First-principles data

GGA-PBE run on lead metastannate (PbSnO₃) in R32, No. 155 finished: crystal density = 8.038 g/cm3, mean nearest-neighbor separation = 2.187 Å, lattice constant a = 5.963 Å, unit-cell parameter c = 15.05 Å, average Sn-site bond length (6 nearest neighbors) = 2.142 Å [expt.: PbSnO3 (phase not stated): density 8.1 g/cm³]
r²SCAN+rVV10 run on TaCrS₂Se₂ in P3m1, No. 156 finished: density of states within about 0.2 eV of the Fermi energy = 0.478 states/eV per atom
GFN1-xTB (tight binding) run on RuCo3Si8 in Cmmm finished: volume per atom = 14 A^3/atom
PET-OMat-S (machine-learned potential) run on CdLaGe in P-6m2, No. 187 finished: K_0 = 57 GPa
MACE-MPA-0 (machine-learned potential) run on OsTaLi₂S₆ in R3, No. 146 (remark: without LO-TO splitting) finished: highest phonon wavenumber at q = 0 (without LO–TO splitting) = 427 1/cm
MACE-MPA-0 (machine-learned potential) run on Nb₂PbBaO₆ in P4mm, No. 99 finished: lowest q = 0 optical phonon frequency ν_opt (minus sign if imaginary) = 34.69 1/cm
rev-vdW-DF2 run on In2TeSe in P-6m2 finished: calculated electronic band gap = 0.0 eV
GGA-PBEsol run on AlAgSeS in I2₁2₁2₁, No. 24 (remark: doubtful) finished: directionally averaged hole effective mass (harmonic mean) = 0.539 m_0
MACE-MPA-0+D3(BJ) (machine-learned potential) run on Ga4Te2SeS in P3m1, -1.6% uniaxial strain along [11-20] finished: strain energy = 1.293 meV per atom, tension-positive uniaxial stress = -0.976 GPa
GGA-PBEsol run on Ge₅Si₃ in Cm, No. 8, +1.5% uniaxial strain along [100] finished: volume per atom = 22 A^3/atom
DFT-LDA run on NbCrTe₄ in P2/m, No. 10 finished: volume per atom = 25 A^3/atom
r²SCAN run on Pb₂SSe in P4/mmm, No. 123, at 3 GPa finished: ΔV/V = -4.840 %
rev-vdW-DF2 run on MoZrTe₄ in P-6m2, No. 187 finished: lattice constant a = 3.713 Å, unit-cell parameter c = 13.97 Å, crystal density = 6.945 g/cm3, mean nearest-neighbor separation = 2.828 Å, shortest Mo–X distance (X in the first shell) = 2.771 Å, longest Mo–neighbour distance in the first coordination sphere = 2.771 Å
PET-OMAD-S (machine-learned potential) run on half-Heusler CoTiAs, +4.5% shear strain between [001] and [110] (remark: without LO-TO splitting) finished: highest phonon wavenumber at q = 0 (without LO–TO splitting) = 291 1/cm
LAK run on antiperovskite Mn3ZnC in Pm-3m, spins alternating (111) planes finished: density of states within about 0.4 eV of the Fermi energy = 0.662 states/eV per atom, largest on-site spin moment = 3.256 μB [expt.: Mn3ZnC (cubic, Pm-3m): ordered moment 1.6 μB (for Mn, ferromagnetic cubic phase, between 233 K and 380 K)]
GGA-PBE run on IrCoRuSi₆ in I4mm, No. 107 (remark: doubtful: it includes the strain energy of another functional's geometry) finished: formation energy per atom = -0.4 eV per atom